DFT results

At the DFT-r2SCAN level, LaScGa2 (Fm-3m) shows a formation energy of -0.59 eV/atom.

According to PET-MAD-S 1.6 (machine-learned potential), B3NPAs (Cm) has a formation energy of -0.16 eV/atom.

At the DFT-r2SCAN level, Sr6GeN2 (C2/m) shows a formation energy of -0.58 eV/atom.

According to r²SCAN-L, L21 ScPd2Ga (remark: doubtful: it includes the strain energy of another functional's geometry) has a formation energy of -0.81 eV/atom.

At the SevenNet-l3i5 (machine-learned potential) level, Mn2Ga5 (P4/mbm) shows a formation energy of -0.15 eV/atom.

According to DFT-r2SCAN, AgPd5InSb (I4mm) has a formation energy of -0.32 eV/atom.

According to r²SCAN+rVV10, Ba2Hf3O8 (C2/m) (remark: doubtful: it includes the strain energy of another functional's geometry) has a formation energy of -3.73 eV/atom.

According to DFT-PBEsol, SrMgAu2Ge2 (P-3m1) has a formation energy of -0.55 eV/atom.

At the DFT-PBEsol level, CePd2Al7In (Cm) shows a formation energy of -0.48 eV/atom.

At the rev-vdW-DF2 level, arsenic trioxide (C2) shows a formation energy of -1.28 eV/atom. When As2O3 (phase not stated) is measured, the formation enthalpy is -157 kcal/mol, or -1.362 eV/atom (298 K).

According to vdW-DF-cx, Ga2AlAsTe2S (Cm) (remark: doubtful: it includes the strain energy of another functional's geometry) has a formation energy of -0.46 eV/atom.

At the r²SCAN+D3(BJ) level, TaMo3Se8 (P-6m2) shows a formation energy of -0.78 eV/atom.

According to DFT-HSE06, Cs2UI6 (P-3m1) (remark: doubtful: it includes the strain energy of another functional's geometry) has a formation energy of -1.59 eV/atom.

At the PET-OMat-S (machine-learned potential) level, Au12Ge (Im-3) shows a formation energy of 0.03 eV/atom.

At the PET-OMat-S (machine-learned potential) level, Cd3ZnSe3Te (Cm) shows a formation energy of -0.58 eV/atom.

At the MS0 level, Sn3TeO4Br2 (Amm2) (remark: doubtful: it includes the strain energy of another functional's geometry) shows a formation energy of -1.11 eV/atom.